DFT results

We ran rev-vdW-DF2 on the reaction Ru(CH2CHCHCH2)(PhEt)* + O* → Ru(CH2CHCHCH)(PhEt)* + OH* on Ru(0001) precovered with 5.0 O per nm² (1.59 nm² cell, PhEt: ethylbenzene) and found that its C-H distance in the transition state (breaking bond) is 1.30 Å, its H-O distance in the transition state (forming bond) is 1.35 Å, its magnitude of the transition state's imaginary frequency (rigid slab) is 1246 cm-1, its net Bader charge on the adsorbate in the transition state is -0.73 e and its zero-point correction to the forward barrier is -0.12 eV.
When the reaction Cu(P(CH3)3)(acac)* → Cu(CH3C(O)CHC(CH2)O)(P(CH3)3)* + H* on Al-terminated θ-CuAl2(001) precovered with 21.9 Cu per nm² (1.83 nm² cell, acac: acetylacetonate) is calculated with rev-vdW-DF2 (remark: the surface itself rearranges; counts from the reactant's rearranged layer; the top may be too high, as its layer is in a higher form than the reactant's; the layer is metastable), the C-H distance in the transition state (breaking bond) is 1.67 Å, the magnitude of the transition state's imaginary frequency (rigid slab) is 977 cm-1, the net Bader charge on the adsorbate in the transition state is -0.48 e and the zero-point correction to the forward barrier is -0.16 eV.
When the reaction Ni(CH2CHCH2)(Cp)* → Ni(CH2CHCH)(Cp)* + H* on Ni/Si-terminated NiSi(111) precovered with 4.3 I per nm² (1.16 nm² cell) is calculated with rev-vdW-DF2 (remark: the layer rearranges into a higher form than its reference, and a lower one may exist), the C-H distance in the transition state (breaking bond) is 1.84 Å, the magnitude of the transition state's imaginary frequency (rigid slab) is 300 cm-1, the net Bader charge on the adsorbate in the transition state is -0.46 e and the zero-point correction to the forward barrier is -0.19 eV.
We ran rev-vdW-DF2 on Ti(CH3)* dissociation to Ti(CH2)* and H* on C54-phase TiSi2(131) with mixed Si/Ti termination (indexed with a < b < c) and found that its C-H distance in the transition state (breaking bond) is 1.79 Å, its magnitude of the transition state's imaginary frequency (rigid slab) is 225 cm-1, its net Bader charge on the adsorbate in the transition state is -0.02 e and its zero-point correction to the forward barrier is -0.14 eV.
We ran rev-vdW-DF2 on CH3CH(CH3)OH* → CH3CH(CH2)OH* + H* on Mo(110) precovered with 10.7 CO/nm² (1.12 nm² cell) and found that its C-H distance in the transition state (breaking bond) is 1.62 Å, its magnitude of the transition state's imaginary frequency (rigid slab) is 524 cm-1, its net Bader charge on the adsorbate in the transition state is -0.22 e and its zero-point correction to the forward barrier is -0.11 eV.
When the reaction Rh(acac)3* + O* → Rh(CH3C(O)CHC(CH2)O)(acac)2* + OH* on Rh(211) precovered with 5.6 O per nm² (1.78 nm² cell, acac: acetylacetonate) is calculated with rev-vdW-DF2, the C-H distance in the transition state (breaking bond) is 1.33 Å, the H-O distance in the transition state (forming bond) is 1.24 Å, the magnitude of the transition state's imaginary frequency (rigid slab) is 1166 cm-1, the net Bader charge on the adsorbate in the transition state is -0.32 e and the zero-point correction to the forward barrier is -0.15 eV.
When the reaction (CH3)3CNH2* → CH3C(CH2)(CH3)NH2* + H* on Ir(111) precovered with 7.8 CO per nm² (1.03 nm² cell) is calculated with rev-vdW-DF2 (remark: the layer rearranges into a higher form than its reference, and a lower one may exist), the C-H distance in the transition state (breaking bond) is 1.60 Å, the magnitude of the transition state's imaginary frequency (rigid slab) is 834 cm-1, the net Bader charge on the adsorbate in the transition state is 0.28 e and the zero-point correction to the forward barrier is -0.13 eV.